When a Ga atom (with a share of the trapped electrons; neighbours O at 1.86, 1.91 and 1.96 Å; nearest metal In at 3.05 Å; 1.78 Å from the defect) at an O vacancy (charge 0; the missing O was bonded to 1 In and 2 Ga; nearest metals In at 1.7 Å, Ga at 1.8 Å, Ga at 2.5 Å, Ga at 3.3 Å and In at 3.4 Å) in amorphous In-Ga oxide (In:Ga = 2:1) is calculated with LAK on r2SCAN geometries (remark: such values missed their lab check; a learned potential made the glass; includes a lasting rearrangement of the glass), the gallium-71 quadrupolar coupling C_Q is -14.1 MHz and the quadrupole asymmetry parameter η is 0.57.